Calculated properties

At the DFT-r2SCAN level, Hg<sub>4</sub>CdSe<sub>2</sub>Te<sub>3</sub> (Imm2) ((010) biaxial strain, ε = +1%) shows a maximum first-shell Hg–neighbour separation r<sub>max</sub> of 2.844 Å and a lattice strain perpendicular to the (010) planes of -0.955 %.